H6Na2Pd(111) (Fm-3m), 4.2 Å thick by WC → electron affinity 2.04 eV
MgPbSe2(11-20) (R3m), 10.0 Å thick by HSE → electron affinity 2.91 eV
phosphorus (P-3m1), sheet, number of layers: 1 by LDA → electron affinity 4.46 eV
CdMgTe3Zn(010) (Cm), 6.7 Å thick by r²SCAN → electron affinity 3.37 eV
silver antimony sulfide(001) (P2/c), 16.2 Å thick by HSEsol → electron affinity 3.97 eV
Br4Cl2PdRb2(101) (I4/mmm), 5.9 Å thick by HSE → electron affinity 4.92 eV
ordered Hg0.5Zn0.5S0.25Te0.75(010) (Cm), 10.8 Å thick by HSE → electron affinity 4.05 eV
C3Ca3Se(11-20) (P-6m2), 10.1 Å thick by sX-LDA → electron affinity 2.83 eV
CsTlF2 (C2/m), (010) surface, 8.3 Å film by HSE → electron affinity 1.01 eV
Ag2GeS2Te(010) (Imm2), 11.9 Å thick by GGA-PBEsol → electron affinity 4.73 eV
ordered In0.5Al0.5As0.25Sb0.75(010) (P1), 8.8 Å thick by GGA-PBEsol → electron affinity 4.04 eV
AsBiS3(001) (Pnma), 13.0 Å thick by r²SCAN+rVV10 → electron affinity 4.51 eV